Computed values

Sr6YGa(BO3)6 [R-3] | r²SCANh | calculated electronic band gap 6.36 eV
KPtSb₂ [R3m, rhombohedral] | r²SCAN+rVV10 | calculated electronic band gap 0.00 eV